First-principles data

PBEsol on rescaled r2SCAN geometries run on Ni2Si in Pnma, argon at an interstitial site, another low site, Ar takes a site of Si and pushes that atom out, Ar next to 10 Ni and 1 Si, host Si/Ni displaced off the lattice sites, 0.21 Å from the nearest ideal Si site (remark: not checked against measurements; the whole cell distorts with the interstitial, so it may depend much on the cell's size; the small cell strains the interstitial, raising its energy) finished: ΔE above r2SCAN's most stable configuration (Ar with 9 Ni and 1 Si nearest neighbours, host Si and Ni off their lattice sites), no ZPE = -0.10 eV